* tetragonal LaMoAsO in P4/nmm, No. 129: r2SCAN meta-GGA compression modulus 108 GPa
* tetragonal Sr2Ca in I4/mmm, No. 139: r2SCAN meta-GGA volume 52 Å³/atom
* monoclinic TaPd2Te3 in P21/m, No. 11: r²SCAN+rVV10 shear modulus μ 20.5 GPa, Young modulus 52.0 GPa, transverse contraction ratio 0.27, D_calc 8.74 g/cm3, K 32.0 GPa, A_U 2.0
* NiZrF6 in Fm-3m: r²SCAN+U shifted to the HSE06 gap photon energy hν at the 10 per micron onset of direct absorption 7.24 eV, α_dir(589 nm) 0.00 per μm, ideal solar conversion efficiency of a 0.5 micron thick PV cell without phonon-assisted absorption 0.0 %
* ThCr2Si2-type SmCo2Si2: r2SCAN meta-GGA plasma frequency ω_p 4.07 eV, rms electron group velocity at E_F 4.61 ×10⁵ m/s, λ × ρ_0 14.8 ×10⁻¹⁶ Ω m², ω_p,min 3.42 eV, maximum plasma frequency 5.12 eV, figure of merit ρλ along the optimal transport axis 10.5 ×10⁻¹⁶ Ω m²
* tetragonal Y5Pd2In in I4/mcm, No. 140: r2SCAN meta-GGA paramagnetic Curie–Weiss temperature 15 K
* tetragonal YbTcRhSi2 in I-4m2, No. 119: r2SCAN meta-GGA 5d orbital population per Yb atom (occupied states) 1.8, occupied Yb 5d band centre relative to E_F -3.93 eV, 4f orbital population per Yb atom (occupied states) 13.6, occupied Yb 4f band centre relative to E_F -0.60 eV, 4d orbital population per Tc atom (occupied states) 6.4, occupied Tc 4d band centre relative to E_F -2.12 eV
* Cu2Sb3 in R-3c: r2SCAN meta-GGA bulk resistivity times mean free path along the axis where the product is largest 13.3 ×10⁻¹⁶ Ω m²
* rhombohedral Ba4Sr8Ca in R-3m, No. 166: r2SCAN meta-GGA mean Bader atomic volume of barium 52.6 Å3, mean Bader atomic volume of strontium 56.5 Å3, mean Bader atomic volume of calcium 80.8 Å3
* YCoF5 in C2/c: r²SCAN+U stiffness matrix element C11 210 GPa, stiffness matrix element C12 40.8 GPa, stiffness matrix element C13 69.1 GPa, stiffness matrix element C22 150 GPa, stiffness matrix element C23 76.2 GPa, stiffness matrix element C33 138 GPa
* triclinic C16H34Cu2N8O2PtS4 in P-1, No. 2: r²SCAN+rVV10 modulus of the oxygen nuclear quadrupole coupling e²Qq/h 6.11 MHz, highest-frequency O NQR line 1.69 MHz
* monoclinic Rb2PuSe3 in C2/m, No. 12: r²SCAN+rVV10 4p orbital population per Rb atom (occupied states) 6.0, VBM-referenced center of mass of the occupied Rb 4p partial DOS -10.41 eV, 6d orbital population per Pu atom (occupied states) 2.3, 5f orbital population per Pu atom (occupied states) 5.1, VBM-referenced center of mass of the occupied Pu 5f partial DOS -1.22 eV, 4p orbital population per Se atom (occupied states) 4.7
* tetragonal MgRhZn2 in P4/mmm, No. 123: r2SCAN meta-GGA reflection dip wavelength λ_dip 450 nm, reflectance at the dip minimum 39 %
* BaRh2Zn5 in Immm: r2SCAN meta-GGA Im ε_inter at ħω = 0.5 eV 61, Im ε_inter at ħω = 0.75 eV 35, Im ε_inter at ħω = 1 eV 26, Im ε_inter at ħω = 1.25 eV 31, Im ε_inter at ħω = 1.5 eV 23, Im ε_inter at ħω = 2 eV 13
* tetragonal Sc2FeAl4Si2 in I4/mmm, No. 139: r2SCAN meta-GGA compression modulus 103 GPa
* cubic Ba4AuSe3 in Pm-3m, No. 221: r²SCAN+rVV10 5p orbital population per Ba atom (occupied states) 6.0, occupied Ba 5p band centre relative to E_F -14.32 eV, 5d orbital population per Au atom (occupied states) 9.9, occupied Au 5d band centre relative to E_F -4.98 eV, 4p orbital population per Se atom (occupied states) 5.5, occupied Se 4p band centre relative to E_F -3.19 eV
* tetragonal TiGaSb in P4/nmm, No. 129: r2SCAN meta-GGA volume-normalised absorption cross-section of a small spherical particle in water over 400–700 nm 10 μm²/μm³, volume-normalised absorption cross-section of a small spherical particle in water over 700–1350 nm 7.0 μm²/μm³
* orthorhombic ordered Ba0.0625Sr0.0625Ca0.875 in Amm2, No. 38: r2SCAN meta-GGA total magnetic moment per atom 0.1 μB per atom
* monoclinic Sc2Ti2C3 in C2/m, No. 12: r2SCAN meta-GGA Im ε_inter at ħω = 0.5 eV 34, Im ε_inter at ħω = 0.75 eV 24, Im ε_inter at ħω = 1 eV 20, Im ε_inter at ħω = 1.25 eV 17, Im ε_inter at ħω = 1.5 eV 15, Im ε_inter at ħω = 2 eV 12
* orthorhombic ScPdAl in Pnma, No. 62: r2SCAN meta-GGA mean Bader atomic volume of scandium 11.5 Å3, mean Bader atomic volume of palladium 30.5 Å3, mean Bader atomic volume of aluminum 10.7 Å3
* trigonal ScAgPo2 in P-3m1, No. 164: r²SCAN+rVV10 volume 28 Å³/atom
* orthorhombic ordered CeTe0.5Se1.5 in Pma2, No. 28: r²SCAN+rVV10 plasma frequency ω_p 1.24 eV, rms electron group velocity at E_F 4.20 ×10⁵ m/s, λ × ρ_0 151 ×10⁻¹⁶ Ω m², ω_p,min 0.53 eV, maximum plasma frequency 1.70 eV, figure of merit ρλ along the optimal transport axis 84.3 ×10⁻¹⁶ Ω m²
* AuSc6Se5 in C2/m: r2SCAN meta-GGA reflectivity for light of wavelength 450 nm 34 %, reflectivity for light of wavelength 550 nm 41 %, reflectivity for light of wavelength 633 nm 50 %, reflectivity for light of wavelength 650 nm 52 %
* tetragonal Fe2NiGaN in P4/mmm, No. 123: r2SCAN meta-GGA d(log moment)/d(log volume) 1.17, K 178 GPa